DFT results

At the r2SCAN+rVV10 level, TiO₂(CO₂)₂ (P1̄, no. 2) shows a formation energy of -2.00 eV/atom.
According to r²SCAN, the (01-11) surface of K2Na4PI3 (P-3m1) has a surface energy of 0.21 J/m2.
At the r²SCAN level, Ir₅Bi (P3̄, no. 147) shows a volume of 18.2 Å³/atom.
According to r²SCAN, Ca₂TaTe₄ (Immm, no. 71) has a volume of 34.0 Å³/atom.
According to r²SCAN, Li₂IrTeSe₅ (P1, no. 1) (remark: the magnetic order is undecided) has a net magnetic moment of 0.08 μB/atom.
According to r²SCAN, Mn₃NiSi₄ (R3, no. 146) has a density of 6.09 g/cm³, an energy above competing phases of 37 meV/atom, a cohesive energy of 4.46 eV/atom and a states at Fermi level of 0.54 per eV per atom.
According to r²SCAN, SrY₂ZnO₅ (P6₃/mmc, no. 194) has a net magnetic moment of 0.00 μB/atom.
According to HSE, barium titanium borate (BaTi(BO₃)₂) (P6₃/m, no. 176) has a computed least direct gap of 4.18 eV.
According to r2SCAN+rVV10, ZrV2S5 (P-1) has a density of 3.84 g/cm³, an energy above competing phases of 35 meV/atom, a cohesive energy of 5.33 eV/atom and a states at Fermi level of 0.14 per eV per atom.
According to r²SCAN, Y₃NiBS₇ (P6₃, no. 173) has a lowest optical vibration at Γ of 65 cm⁻¹.
According to r2SCAN+U, TaV₃O₈ (C2, no. 5) has a shear modulus of 104 GPa and a Young's modulus of 270 GPa.
At the r2SCAN+U level, NiTeO4 (P21212) shows a spin polarisation of a current along its best direction of 0.00 %, a largest altermagnetic splitting of 0.00 eV, a mean altermagnetic splitting of 0.000 eV and a lead of the best altermagnetic order over the best other of -3.8 meV per magnetic atom.
At the r²SCAN level, In₂Al (P1̄, no. 2) shows a volume of 23.2 Å³/atom.
According to r2SCAN+U, NiZr₂O₅ (P2₁/c, no. 14) has a volume of 11.4 Å³/atom.
According to r2SCAN+rVV10, NbCo₃P₂ (Ama2, no. 40) has a volume of 11.7 Å³/atom.
According to r²SCAN, ZrBe₁₂ (I4/mmm, no. 139) has a formation energy of -0.17 eV/atom.